Computed values

According to DFT (r2SCAN), substitutional P on the Ni site at the Σ3 (111)[1-10] symmetric tilt grain boundary of CsCl-type NiAl (solute replacing Ni at 1.2 Å from the GB plane, coverage of 1 atom per 0.57 nm²) (remark: not checked against measurements) has an energy of the segregated solute minus that of the solute on a substitutional site in bulk NiAl of -1.48 eV.